r2SCAN on r2SCAN+rVV10 geometries gives a surface O atom (bonded to H and Al, and to Si of the adsorbate; donating an H bond to Cl; 0.2 Å above the adsorbate-free surface's top heavy atom) beside reacted SiCl4 (split into Cl3Si (on O) and Cl (on Al)) on hydroxylated α-Al2O3(1-102) surface with 4.1 terminal and 4.1 bridging OH groups per nm² (0.82 nm⁻² coverage) (remark: other products may be lower) an initial-state Bader charge of O (no core hole) of -1.53 e and a Bader charge of O with the core hole (hole charge included) of -0.90 e.

r2SCAN gives a Zr–vacancy defect pair (Zr(Ga)–V(Ga)) in beta-Ga2O3 (charge -2, on the Ga site with 4 O at 1.84 to 1.87 Å, atom: O with 3 Ga at 1.89 to 1.94 Å, 2.0 Å from the defect) a ground-state partial charge on oxygen from Bader analysis of -1.27 e and a change in O Bader charge relative to the perfect crystal of 0.04 e.

r2SCAN on r2SCAN+rVV10 geometries predicts that an O atom (in C2H3O2, which has no bond to the surface; bonded to C; accepting 3 H bonds from N; one of 2 alike) of reacted acetic acid (split into C2H3O2 (with no bond to the surface) and H (on N)) on AlN(10-10), with one NH2 on each top Al and one H on each top N (coverage 1.08 per nm²) (remark: other products may be lower) has an initial-state Bader charge of O (no core hole) of -1.29 e, a Bader charge of O with the core hole (hole charge included) of -0.73 e, a Bader electrons gained by the adsorbate upon core-hole creation (overestimates the charge transfer) of 0.13 and a range of initial-state O 1s core-level shifts among like atoms (max − min) of 0.14 eV.

r2SCAN on r2SCAN+rVV10 geometries gives an O atom (in ClMoO2; bonded to Mo, and to W of the surface; one of 2 alike) of the adsorbed product of the step MoO2Cl2 → MoO2Cl* + Cl* on W(110) with one threefold-site O atom per two top-layer W atoms (2×1 periodicity) (0.88 nm⁻² coverage) (remark: the product may have lower forms) an initial-state Bader charge of O (no core hole) of -0.96 e, a Bader charge of O with the core hole (hole charge included) of -0.68 e, a Bader electrons gained by the adsorbate upon core-hole creation (overestimates the charge transfer) of 0.82 and a range of initial-state O 1s core-level shifts among like atoms (max − min) of 0.12 eV.

r2SCAN gives a K–H defect pair (K(Sn)–H(i)) in tetragonal SnO (charge 0, atom: O with 1 H at 0.98 Å, 3 Sn at 2.28 to 2.39 Å and 1 K at 2.79 Å, 1.0 Å from the defect) a ground-state partial charge on oxygen from Bader analysis of -1.32 e and a change in O Bader charge relative to the perfect crystal of 0.00 e.

r2SCAN on r2SCAN+rVV10 geometries gives a surface O atom (bonded to Sn, and to Si of the adsorbate; accepting an H bond from O; level with the adsorbate-free surface's top heavy atom) beside the adsorbed product of the step O-H* + SiH3(NiPr2) → O-SiH3* + HNiPr2 on rutile SnO2(110) hydroxylated to 4.7 terminal OH and 4.7 bridging OH per nm² (0.78 nm⁻² coverage) (remark: the product may have lower forms) an initial-state Bader charge of O (no core hole) of -1.49 e and a Bader charge of O with the core hole (hole charge included) of -0.87 e.

r2SCAN predicts that a Ga–vacancy defect pair (Ga(Hf)–V(O)) in ordered Hf0.5Zr0.5O2 (space group Pc, #7) (polar orthorhombic phase, Hf and Zr in alternate (001) planes, charge -3, on the O site with 2 Hf at 2.04 to 2.14 Å and 1 Zr at 2.17 Å, atom: O with 1 Ga at 2.05 Å and 2 Zr at 2.05 to 2.06 Å, 2.1 Å from the defect) has a ground-state partial charge on oxygen from Bader analysis of -1.31 e and a change in O Bader charge relative to the perfect crystal of 0.01 e.

r2SCAN predicts that a Mo–O defect pair (Mo(In)–O(i)) in bixbyite In2O3 (charge +1, on the In site with 6 O at 2.13 to 2.23 Å, atom: O with 1 Mo at 1.80 Å, 2 In at 2.22 to 2.35 Å and 1 O at 2.32 Å, part of the defect) has a ground-state partial charge on oxygen from Bader analysis of -1.01 e and a change in O Bader charge relative to the perfect crystal of 0.28 e.

r2SCAN on r2SCAN+rVV10 geometries predicts that a surface O atom (bonded to H and Si, and to Al of the adsorbate; donating an H bond to O; 0.1 Å below the adsorbate-free surface's top heavy atom) beside intact adsorbed AlEt2Cl on α-cristobalite SiO2 (101) with silanol number αOH = 4.9 nm⁻² (single silanols) (0.61 nm⁻² coverage) has an initial-state Bader charge of O (no core hole) of -1.55 e and a Bader charge of O with the core hole (hole charge included) of -0.98 e.

r2SCAN predicts that an Y–Zr defect pair (Y(La)–Zr(La)) in A-type La2O3 (charge -1, atom: O with 1 Zr at 2.16 Å, 1 Y at 2.21 Å and 2 La at 2.42 Å, 2.2 Å from the defect) has a ground-state partial charge on oxygen from Bader analysis of -1.41 e and a change in O Bader charge relative to the perfect crystal of -0.05 e.

r2SCAN gives an O–Si defect pair (O(As)–Si(Al)) in aluminum arsenide (AlAs) (charge 0, atom: O with 3 Al at 1.89 Å, part of the defect) a ground-state partial charge on oxygen from Bader analysis of -1.75 e.

r2SCAN gives B on Si's site next to F on O's site in HfSiO4 (space group I41/amd) (charge 0) a net Bader charge of one oxygen atom located 1.6 Å from the centre of the defect of -1.48 e, a ⟨q_Bader⟩ over 2 O atoms at 1.9 Å from the defect centre of -1.47 e, a net Bader charge of one hafnium atom located 2.5 Å from the centre of the defect of 2.77 e, a ⟨q_Bader⟩ over 2 O atoms at 3.0 Å from the defect centre of -1.48 e, a net Bader charge of one hafnium atom located 3.1 Å from the centre of the defect of 2.74 e and a ⟨q_Bader⟩ over 2 O atoms at 3.2 Å from the defect centre of -1.48 e.

r2SCAN gives Al on Si's site next to F on O's site in ZrSiO4 (space group I41/amd) (charge 0) a net Bader charge of one oxygen atom located 3.3 Å from the centre of the defect of -1.49 e, a net Bader charge of one zirconium atom located 3.5 Å from the centre of the defect of 2.75 e, a ⟨q_Bader⟩ over 2 O atoms at 3.7 Å from the defect centre of -1.48 e, a ⟨q_Bader⟩ over 2 Zr atoms at 3.9 Å from the defect centre of 2.74 e, a net Bader charge of one oxygen atom located 4.1 Å from the centre of the defect of -1.49 e and a net Bader charge of one oxygen atom located 4.9 Å from the centre of the defect of -1.47 e.

r2SCAN gives a Ge–Zr defect pair (Ge(Y)–Zr(Y)) in cubic Y2O3 (space group Ia-3, #206) (charge 0, on the Y site with 6 O at 2.28 Å and the Y site with 6 O at 2.25 to 2.33 Å, atom: O with 1 Zr at 2.10 Å and 2 Y at 2.20 to 2.21 Å, 2.1 Å from the defect) a ground-state partial charge on oxygen from Bader analysis of -1.39 e and a change in O Bader charge relative to the perfect crystal of 0.08 e.

r2SCAN on r2SCAN+rVV10 geometries gives a surface O atom (bonded to H and Ga; accepting an H bond from N, donating an H bond to O; level with the adsorbate-free surface's top heavy atom) beside reacted SiMe3(NMe2) (turned into C5H16NSi (with H from the slab, with no bond to the surface)) on GaN(0001) with its top Ga layer fully capped by OH and H2O in a 3:1 ratio (0.95 nm⁻² coverage) (remark: the slab has an unscreened polarization field; the surface is metastable, as it has a lower form; other products may be lower) an initial-state Bader charge of O (no core hole) of -1.31 e and a Bader charge of O with the core hole (hole charge included) of -0.81 e.

r2SCAN on r2SCAN+rVV10 geometries gives a surface O atom (bonded to 2 Hf, and to Si of the adsorbate; 0.1 Å above the adsorbate-free surface's top heavy atom) beside reacted SiMe3F (split into C3H9Si (on O) and F (on Hf)) on bare monoclinic-phase HfO2 (-111) substrate (0.76 nm⁻² coverage) (remark: other products may be lower) an initial-state Bader charge of O (no core hole) of -1.49 e and a Bader charge of O with the core hole (hole charge included) of -0.88 e.